Simulation summary

Calculations on LaPd7As2 (I4/mmm) with DFT (r2SCAN) yield a real relative permittivity (n² − k²) at 633 nm of 7.5 and a dielectric loss factor ε″ at 633 nm wavelength of 16.

Calculations on lanthanum aluminum germanide (No. 187) with DFT (r2SCAN) yield a mean La Bader volume of 24.2 Å3, a mean Al Bader volume of 14.5 Å3 and a mean Ge Bader volume of 32.3 Å3.